[DFT (PBEsol)] D022 NbAl3 in I4/mmm, +2.4% uniaxial strain along [001] (remark: without LO-TO splitting): highest-frequency Γ mode without LO–TO splitting = 361 1/cm
[DFT (PBEsol)] P2Se5 in Fdd2: lattice constant a = 10.12 Å, cell parameter along the b axis = 22.50 Å, c = 6.906 Å, crystal density = 3.857 g/cm³, average nearest-neighbour interatomic distance = 2.170 Å
[DFT (PBEsol)] In2Ga3AlAs6 in P1, -1.2% biaxial strain in the (001) plane (remark: doubtful: it relaxed to a cell whose proportions differ from the given one's by over 8%): calculated Eg^dir = 0.252 eV
[DFT (PBE)] LaY5O9 in Cm: CBM effective mass = 1.12 mₑ
[DFT (PBE)] GePt3S4 in Pmmm: density of states N(E) averaged over approximately EF ± 0.2 eV = 0.187 states/eV per atom
[DFT-LDA] TaAl5 intermetallic in R-3c: calculated energy band gap = 0.00 eV
[DFT (PBEsol)] tin platinum selenide (SnPt4Se10), two-dimensional structure, both in-plane lattice constants changed by +1%: electron affinity = 4.46 eV
[PET-OMat-S (machine-learned potential)] Mn2PBr in P3m1 (remark: not the ground state; doubtful: it relaxed to a cell whose proportions differ from the given one's by over 8%): V/N = 24.2 Å³ per atom
[MACE-MPA-0+D3(BJ) (machine-learned potential)] NaLiS2 in P-6m2: shear modulus (VRH average) = 11.53 GPa, aggregate Young's modulus Y (VRH) = 31.01 GPa, highest Γ-point phonon frequency of the simulation cell = 456.6 1/cm, energy difference ΔE with respect to the P63/mmc ordered configuration = 43.95 meV atom⁻¹, Hill-averaged Poisson ratio = 0.345, longitudinal sound velocity vl (polycrystalline) = 4.792 km/s
[r2SCAN meta-GGA] Au5Sn in R32: density of states N(E) averaged over approximately EF ± 0.2 eV = 0.256 states/eV per atom
[DFT (PBEsol)] strontium titanium niobium oxide (Sr2TiNbO6) in P4/mmm: lattice constant a = 3.959 Å, c = 7.923 Å, crystal density = 5.510 g/cm³, average nearest-neighbour interatomic distance = 2.124 Å
[DFT (PBEsol)] Ag3Sb in Pmm2 (remark: without LO-TO splitting): highest-frequency Γ mode without LO–TO splitting = 155 1/cm